Q: What does DFT (LDA) give for the (110) surface plane of PdCuZnAl (space group P4mm, #99) (slab thickness = 6.4 Å)?
A: The E_vac − EF is 4.73 eV.

Q: What does DFT-HSE06 give for the (001) surface of Ru5AuGa6 (space group Immm) (12.7 Å film) (remark: doubtful)?
A: The E_vac − EF is 4.73 eV.

Task: estimate the DFT-PBEsol result for BaLaTe2 (space group R-3m, #166).
Answer: θD from the mean sound velocity 196.2 K

Task: estimate the HISS result for the (010) surface of AgCdInS3 (space group Cm) (8.1 Å film).
Answer: IP 6.80 eV

Q: What does vdW-DF2 give for neutral antisite Ta on the In sublattice in Mn2InTaO6 (space group R3, #146) (simulation box of 40 atoms) (remark: doubtful: the moment doesn't fit the electron count, so bands are partly filled on this k-mesh)?
A: The total magnetic moment per cell is 1.552 μ_B and the highest spin magnetic moment among all atomic sites is 4.458 μ_B.

Q: What does DFT-r2SCAN give for a neutral Mg vacancy (next to 4 Mg and 4 Sc) in Mg2ScZn (space group F-43m, #216) (simulation box of 32 atoms)?
A: The mean outward displacement of first-shell atoms from the defect site is -0.233 Å and the displacement d_max of the most displaced host atom is 0.542 Å.

Task: estimate the HSE12 result for In substituting for Ge in ZnGeAs2 (space group P-4m2) (1 in 8) (remark: doubtful).
Answer: DOS near EF (about ±0.4 eV) 0.177 states/eV per atom

Q: What does DFT-r2SCAN give for the (11-20) surface plane of CaZrO3 (space group R3c, #161) (slab thickness = 5.6 Å)?
A: The average nearest-neighbor distance is 2.061 Å, the vertical distance between the film's topmost and bottommost nuclei is 4.640 Å and the minimum nearest-neighbour distance is 1.945 Å.

Task: estimate the DFT-HSE06 result for the (010) surface plane of Mn2Ag2AlS6 (space group C2/m, #12) (slab thickness = 15.2 Å).
Answer: calculated electronic band gap 0.00 eV

Task: estimate the DFT-r2SCAN result for La2Te3 (space group Fddd, #70).
Answer: volume 41.9 Å³/atom

Task: estimate the DFT-PBEsol result for a neutral He interstitial in CdAl2Te4 (space group P-42m) (28-atom cell).
Answer: calculated largest energy gap near the Fermi level 1.457 eV and calculated E_LUMO − E_HOMO 1.457 eV

Task: estimate the DFT-HSE06 result for the (11-20) surface plane of ScZr2Rh4Zn (space group R-3m, #166) (slab thickness = 11.2 Å).
Answer: DOS near EF (about ±0.2 eV) 0.480 states/eV per atom